r²SCAN run on Ag3Co7 [Amm2, No. 38] finished: cell parameter a = 4.091 Å, b-axis length = 2.686 Å, c = 24.03 Å, crystal density = 9.259 g/cm³, mean NN distance = 2.470 Å, average distance between Ag and its 10 nearest neighbours = 2.703 Å